Computed values

compound  symmetry  functional  volume [Å³ per atom]
scandium niobate  I41/a  r²SCAN  11.0